Computed values

Fe6TaSi6 (space group Cmmm, No. 65) | DFT-PBEsol | total magnetic moment per atom 0.00 μB/atom
Sr2GeTiO6 (space group P-3m1, No. 164) | DFT-PBEsol | formation energy from the elements -2.60 eV/atom
GeSiN2O (space group P2_1, No. 4), +2% uniaxial strain along [010] | optB88-vdW | computed band-gap energy 3.62 eV
PbAg2GeSe4 (space group I-4, No. 82), +2% uniaxial strain along [110] | DFT-PBE (remark: doubtful) | hole effective mass (harmonic mean over directions) 0.622 m0